First-principles data

Task: estimate the transition-state theory on rev-vdW-DF2//r2SCAN+rVV10 result for the reaction Ru(EtCp)* + H2 → RuH* + EtCpH on Cu2O(100) with 5.6 bridging OH per nm² (a model of copper's native oxide), carrying the product of O-H* + Ru(EtCp)(NC4H4) → O-Ru(EtCp)* + pyrrole (1.43 nm² supercell, gas pressure 10 Pa) (remark: not checked against measurements; a spin crossing wasn't calculated; the precursor's own reaction is doubtful; the product can fall back, so it assumes a further step that takes 1 s; with estimated vibrations).
Answer: log10 of the net rate per site in s⁻¹ at 150 °C, ignoring competing reactions -15.0, log10 of the net rate per site in s⁻¹ at 250 °C, ignoring competing reactions -14.3, log10 of the net rate per site in s⁻¹ at 350 °C, ignoring competing reactions -13.6 and log10 of the net rate per site in s⁻¹ at 450 °C, ignoring competing reactions -11.0

Q: What does transition-state theory on rev-vdW-DF2//r2SCAN+rVV10 give for the reaction SiC4H11* → C4H9* + SiH* + H* at a full inhibitor layer of butylsilane (bound by SiH3(nBu) → SiC4H11* + ½ H2; 6.1 per nm²) on bare Cu(111) (1.48 nm² cell) (remark: r2SCAN+rVV10 missed its lab check on layers' densities and losses; a higher saddle may lie on the way; a surface atom is also pulled from its site; other bonds change too; the product can fall back, so it assumes a further step that takes 1 s; the products may lie far above their lowest places; with estimated vibrations)?
A: The log10 of the net rate per site in s⁻¹ at 150 °C, ignoring competing reactions is -17.3, the log10 of the net rate per site in s⁻¹ at 250 °C, ignoring competing reactions is -14.1, the log10 of the net rate per site in s⁻¹ at 350 °C, ignoring competing reactions is -11.9 and the log10 of the net rate per site in s⁻¹ at 450 °C, ignoring competing reactions is -10.4.

Q: What does transition-state theory on ωB97M-V//r2SCAN+rVV10 give for HfCl4 adsorbed on a full inhibitor layer of aniline (bound by aniline → aniline*; 3.3 per nm²) on amorphous HfO2 with 6.7 F per nm² (1.19 nm² cell) (remark: not checked against measurements; one patch of a glass that a learned potential made; the slab has a lower form; with estimated vibrations)?
A: The Arrhenius E_des for intact molecular desorption at 250 °C is 0.52 eV, the log10 of the rate constant for non-dissociative desorption in s⁻¹ at 150 °C is 10.3, the log10 of the rate constant for non-dissociative desorption in s⁻¹ at 250 °C is 11.5 and the log10 of the rate constant for non-dissociative desorption in s⁻¹ at 350 °C is 12.3.

Task: estimate the RPBE//r2SCAN+rVV10 result for bis(1-dimethylamino-2-propoxo)copper adsorbed on bare Ru(0001) (1.57 nm² cell) (remark: not checked against measurements; the adsorbed molecule has a nearly broken bond).
Answer: molecular adsorption energy, E(surface + molecule) − E(surface) − E(molecule) -0.96 eV

Q: What does rev-vdW-DF2//r2SCAN+rVV10 give for the reaction MoO2Cl2 → MoO2Cl* + Cl* at a full inhibitor layer of (dimethylamino)dimethyl(3,3,3-trifluoropropyl)silane (bound by SiMe2(C2H4CF3)(NMe2) → SiC7H15NF3* + ½ H2; 2.0 per nm²) on bare Mo(110) surface (simulation cell cross-section 1.54 nm²) (remark: not checked against measurements; other bonds change too; the inhibitors move aside, over an unknown barrier)?
A: The ΔE, separated reactants → adsorbed products is -4.55 eV.

Task: estimate the transition-state theory on ωB97M-V//r2SCAN+rVV10 result for the reaction Hf(OtBu)4 → Hf(OtBu)3* + OtBu* (with one of the surface's OH pulled off it and onto the Hf in the product's settled form; Hf(OtBu)4 = tetrakis(tert-butoxo)hafnium) on OH-terminated amorphous InGaZnO₄ (6.9 OH nm⁻²) (2.33 nm² supercell, gas pressure 10 Pa) (remark: r2SCAN+rVV10 missed its lab check on sticking probabilities; a lower path may exist; includes a rearrangement of the surface; one patch of a glass that a learned potential made; the adsorbed molecule has a nearly broken bond; the product can fall back, so it assumes a further step that takes 1 s; the slab has a lower form; with estimated vibrations).
Answer: log10 of the net rate per site in s⁻¹ at 150 °C, ignoring competing reactions -11.9, log10 of the net rate per site in s⁻¹ at 250 °C, ignoring competing reactions -9.9, log10 of the net rate per site in s⁻¹ at 350 °C, ignoring competing reactions -8.5 and log10 of the net rate per site in s⁻¹ at 450 °C, ignoring competing reactions -7.6

Q: What does transition-state theory on HSE06-D3(BJ)//r2SCAN+rVV10 give for H2 adsorbed on amorphous Si3N4 with 4.3 NH2 and 4.3 NH per nm², carrying the product of N-H* + Ru(EtCp)(NC4H4) → N-Ru(EtCp)* + pyrrole (simulation cell cross-section 1.16 nm²) (remark: not checked against measurements; one patch of a glass that a learned potential made; the precursor's own reaction is doubtful; the slab has a lower form)?
A: The Arrhenius E_des for intact molecular desorption at 250 °C is 0.04 eV, the log10 of the rate constant for non-dissociative desorption in s⁻¹ at 150 °C is 12.5, the log10 of the rate constant for non-dissociative desorption in s⁻¹ at 250 °C is 12.6, the log10 of the rate constant for non-dissociative desorption in s⁻¹ at 350 °C is 12.6 and the log10 of the rate constant for non-dissociative desorption in s⁻¹ at 450 °C is 12.6.

Q: What does RPBE//r2SCAN+rVV10 give for tricarbonyl(1,3-cyclohexadiene)ruthenium adsorbed on bare Co(0001) surface (simulation cell cross-section 0.84 nm²) (remark: not checked against measurements)?
A: The molecular adsorption energy, E(surface + molecule) − E(surface) − E(molecule) is 0.02 eV.

Q: What does transition-state theory on rev-vdW-DF2//r2SCAN+rVV10 give for MoCl5 adsorbed on a full inhibitor layer of bis(dimethylamino)dimethylsilane (bound by SiMe2(NMe2)2 → SiC4H12N* + C2H6N*; 1.3 per nm²) on distorted cubic TaN(100), bare (simulation cell cross-section 1.54 nm²) (remark: not checked against measurements; its electronic state is in doubt; the ideal slab's distortion is peculiar to this cell; with estimated vibrations)?
A: The Arrhenius E_des for intact molecular desorption at 400 °C is 5.16 eV, the log10 of the rate constant for non-dissociative desorption in s⁻¹ at 250 °C is -30.1, the log10 of the rate constant for non-dissociative desorption in s⁻¹ at 400 °C is -19.0 and the log10 of the rate constant for non-dissociative desorption in s⁻¹ at 550 °C is -12.0.

Task: estimate the r2SCAN+rVV10 result for Mo(CO)6 adsorbed on a full inhibitor layer of butanal (bound by butanal → C4H7O* + ½ H2; 5.6 per nm²) on bare TiN(100) (1.78 nm² cell).
Answer: closest approach of the molecule's C to any inhibitor H atom 2.62 Å, vertical distance of the precursor's Mo above the undisturbed layer's highest heavy atom 1.3 Å and net Bader charge of the adsorbed molecule -0.03 e

Q: What does transition-state theory on r2SCAN+rVV10 give for the reaction [C4H9S]* + MoO2(acac)2 → acac* + [C4H9S]MoO2(acac) (MoO2(acac)2 = bis(acetylacetonato)dioxomolybdenum) at a full inhibitor layer of butanethiol (bound by BuSH → C4H9S* + ½ H2; 6.1 per nm²), less one molecule per cell, on bare W(110) (1.48 nm² cell, gas at 10 Pa) (remark: not checked against measurements; from a constrained structure, not a true saddle; its electronic state is in doubt; the reference layer relaxed to a lower form; with estimated vibrations)?
A: The log₁₀ of the Arrhenius prefactor for the surface reaction starting from the adsorbed state, in s⁻¹, at 250 °C is 8.8 and the base-10 logarithm of the unimolecular rate constant from the adsorbed state in s⁻¹ at 250 °C is -21.6.

Task: estimate the transition-state theory on r2SCAN+rVV10 result for H2O adsorbed on a full inhibitor layer of 3-hexyne (bound by hexyne → C6H9* + ½ H2; 3.0 per nm²) on bare Pt(111) surface (simulation cell cross-section 1.67 nm²) (remark: this method missed its lab check on layers' densities and losses).
Answer: Arrhenius E_des for intact molecular desorption at 250 °C 0.19 eV, log10 of the pre-exponential factor for molecular desorption in s⁻¹ at 250 °C 13.7, log10 of the rate constant for non-dissociative desorption in s⁻¹ at 150 °C 11.4, log10 of the rate constant for non-dissociative desorption in s⁻¹ at 250 °C 11.9, log10 of the rate constant for non-dissociative desorption in s⁻¹ at 350 °C 12.2 and log10 of the rate constant for non-dissociative desorption in s⁻¹ at 450 °C 12.4

Q: What does transition-state theory on optB88-vdW//r2SCAN+rVV10 give for bis(cyclopentadienyl)ruthenium adsorbed on amorphous SiO₂ with a surface F density of 4.1 nm⁻² (simulation cell cross-section 1.45 nm²) (remark: not checked against measurements; one patch of a glass that a learned potential made; the slab has a lower form)?
A: The Arrhenius E_des for intact molecular desorption at 250 °C is 0.69 eV, the log10 of the rate constant for non-dissociative desorption in s⁻¹ at 150 °C is 7.8, the log10 of the rate constant for non-dissociative desorption in s⁻¹ at 250 °C is 9.4, the log10 of the rate constant for non-dissociative desorption in s⁻¹ at 350 °C is 10.5 and the log10 of the rate constant for non-dissociative desorption in s⁻¹ at 450 °C is 11.2.

Task: estimate the transition-state theory on optB88-vdW//r2SCAN+rVV10 result for the reaction MoO2Cl2 → MoOCl2* + O* at a full inhibitor layer of butanethiol (bound by BuSH → C4H9S* + ½ H2; 6.5 per nm²), less one molecule per cell, on pristine (110) surface of NiAl (0.92 nm² supercell, gas pressure 10 Pa) (remark: not checked against measurements; from a constrained structure, not a true saddle; the adsorbed precursor is ionized, so this holds only at about one per cell; the inhibitors move aside, over an unknown barrier; the rate leaves out the wait in a deeper state, so may be far too fast; the reference layer relaxed to a lower form; the top may be a constrained point on the way into the layer; with estimated vibrations).
Answer: base-10 logarithm of the unimolecular rate constant from the adsorbed state in s⁻¹ at 400 °C 5.3

Q: What does transition-state theory on rev-vdW-DF2//r2SCAN+rVV10 give for tricarbonyl(trimethylenemethane)ruthenium adsorbed on a full inhibitor layer of butanethiol (bound by BuSH + OH* → C4H9S* + H2O; 5.8 per nm²) on hydroxylated hexagonal La2O3(0001), with 10.0 OH per nm² (1.20 nm² cell, gas at 10 Pa) (remark: not checked against measurements; the slab has a lower form; the surface has many forms, and lower ones may exist; with estimated vibrations)?
A: The common logarithm of the fraction of sites occupied by the intact molecule at equilibrium at 250 °C, disregarding reactions is -11.9.

Task: estimate the transition-state theory on r2SCAN+rVV10 result for the reaction MoO2Br* + H2 → MoHO2* + HBr on amorphous TiO₂ (4.1 OH per nm²) that has undergone O-H* + MoO₂Br₂ → O-MoO₂Br* + HBr (1.46 nm² supercell, gas pressure 10 Pa) (remark: not checked against measurements; one patch of a glass that a learned potential made; the precursor's own reaction is doubtful).
Answer: log10 of the desorption rate constant of the gaseous product in s⁻¹ at 250 °C 11.3 and log10 of the reactive sticking probability at 250 °C -13.9

Task: estimate the HSE06-D3(BJ)//r2SCAN+rVV10 with a ωB97M-V cluster correction result for the reaction O-H* + MoO2Cl2 → O-MoO2Cl* + HCl on Si₀.₅Ge₀.₅(100) terminated with OH on the Si atom and H on the Ge atom of every dimer, on alternate sides of the row (simulation cell cross-section 1.22 nm²) (remark: r2SCAN+rVV10 missed its lab check on barriers; one random arrangement of the alloy).
Answer: transition-state energy relative to the separated reactants -0.28 eV

Q: What does transition-state theory on optB88-vdW//r2SCAN+rVV10 give for tricarbonyl(trimethylenemethane)ruthenium adsorbed on a full inhibitor layer of ethanol (bound by EtOH + OH* → C2H5O* + H2O; 4.5 per nm²), less one molecule per cell, on hydroxylated (1̄11) surface of monoclinic ZrO₂, with 4.5 bridging OH groups per nm² (simulation cell cross-section 1.33 nm²) (remark: not checked against measurements; with estimated vibrations)?
A: The Arrhenius E_des for intact molecular desorption at 250 °C is 0.94 eV, the log10 of the rate constant for non-dissociative desorption in s⁻¹ at 150 °C is 6.2, the log10 of the rate constant for non-dissociative desorption in s⁻¹ at 250 °C is 8.4 and the log10 of the rate constant for non-dissociative desorption in s⁻¹ at 350 °C is 9.8.

Task: estimate the r2SCAN+rVV10 result for the reaction MoOCl3* + H2 → MoHCl3(OH)* on disordered RuO2 layer on Ru(0001), with 3.8 OH per nm² (a model of ruthenium's native oxide), carrying the product of O-H* + MoOCl4 → O-MoOCl3* + HCl (simulation cell cross-section 1.57 nm²) (remark: one patch of a glass that a learned potential made).
Answer: Bader net atomic charge of the reacting Mo at the saddle point 2.23 e and Bader net atomic charge of the reacting O at the saddle point -1.07 e

Task: estimate the transition-state theory on optB88-vdW//r2SCAN+rVV10 result for the reaction Mo(cht)(CO)2* + H2 → MoH(cht)(CO)2* + H* (with that H on an atom that held the fragment) on amorphous MoO3 with 4.1 OH per nm² (a model of molybdenum's native oxide), carrying the product of Mo(cht)(CO)3 → Mo(cht)(CO)2* + CO (1.46 nm² cell, gas at 10 Pa) (remark: not checked against measurements; a higher saddle may lie on the way; a lower path may exist; a spin crossing wasn't calculated; one patch of a glass that a learned potential made; the adsorbed and transition states count from slightly different forms of the surface; the precursor's own reaction is doubtful; the product can fall back, so it assumes a further step that takes 1 s; the reference surface relaxed to a lower form; the surface rearranged as it relaxed; with estimated vibrations).
Answer: log10 of the net rate per site in s⁻¹ at 150 °C, ignoring competing reactions -17.2, log10 of the net rate per site in s⁻¹ at 250 °C, ignoring competing reactions -13.2, log10 of the net rate per site in s⁻¹ at 350 °C, ignoring competing reactions -11.6 and log10 of the net rate per site in s⁻¹ at 450 °C, ignoring competing reactions -11.4

Task: estimate the transition-state theory on rev-vdW-DF2//r2SCAN+rVV10 result for AsH3 adsorbed on H-capped germanium (100)-(2×1) surface, one H on each atom of the dimers (1.28 nm² supercell, gas pressure 10 Pa) (remark: not checked against measurements).
Answer: common logarithm of the fraction of sites occupied by the intact molecule at equilibrium at 250 °C, disregarding reactions -9.3

Task: estimate the transition-state theory on rev-vdW-DF2//r2SCAN+rVV10 result for the reaction Hf(NEtMe)4 → Hf(NEtMe)3* + NEtMe* (Hf(NEtMe)4 = tetrakis(ethylmethylamido)hafnium) on bare TiC(100) (1.21 nm² cell, gas at 10 Pa) (remark: this method missed its lab check on sticking probabilities; a higher saddle may lie on the way; crowded by its periodic images).
Answer: Arrhenius Ea of the reaction from the adsorbed state at 250 °C 0.91 eV, base-10 logarithm of the unimolecular rate constant from the adsorbed state in s⁻¹ at 250 °C 5.2, log10 of the reverse rate constant in s⁻¹ at 250 °C 4.9 and log10 of the one-way (forward) rate per site in s⁻¹ at 250 °C, with no reverse reaction 3.6

Q: What does transition-state theory on r2SCAN+rVV10 give for the reaction [C6H6N]* + Ru(tmm)(CO)3 → [C6H6N]Ru(tmm)(CO)2* + CO (Ru(tmm)(CO)3 = tricarbonyl(trimethylenemethane)ruthenium) at a full inhibitor layer of aniline (bound by aniline + OH* → C6H6N* + H2O; 3.6 per nm²) on (0001) surface of wurtzite CoO bearing 5.7 bridging OH groups per square nanometre, representing cobalt native oxide (1.40 nm² supercell, gas pressure 10 Pa) (remark: not checked against measurements; from a constrained structure, not a true saddle; the final products' energy is unknown; with estimated vibrations)?
A: The log10 of the net rate per site in s⁻¹ at 150 °C, ignoring competing reactions is -44.6, the log10 of the net rate per site in s⁻¹ at 250 °C, ignoring competing reactions is -36.2 and the log10 of the net rate per site in s⁻¹ at 350 °C, ignoring competing reactions is -30.5.

Task: estimate the transition-state theory on r2SCAN+rVV10 (no better than guessing on published processes) result for the initial uptake of tetrakis(tert-butoxo)hafnium with no inhibitor on clean Cu(111) vs. amorphous InGaZnO₄ with 6.9 OH/nm² (precursor pressure at the surface 10 Pa) (remark: this method missed its lab check on sticking probabilities; first steps on ideal surfaces, not a film's selectivity; one patch of a glass that a learned potential made; the slab has a lower form; this approach missed its lab check on selectivity; uptake on InGaZnO4 may be too high).
Answer: base-10 logarithm of the uptake rate on Cu(111) relative to InGaZnO₄ at 150 °C 0.0 and base-10 logarithm of the uptake rate on Cu(111) relative to InGaZnO₄ at 250 °C -1.0